Calculated properties

r2SCAN on HSE06 geometries predicts that Ag on Mg's site in MgO (space group Fm-3m) (charge 0, spin 1/2, about D4h symmetry, nucleus: Mg with 6 O at 1.99 to 2.12 Å, 4.25 Å from the atom with the most spin, mean of 4 alike) has a C$_Q$(²⁵Mg) of -5.87 MHz and a spin-up minus spin-down electron count in the atom's Voronoi cell of 0.002 electrons.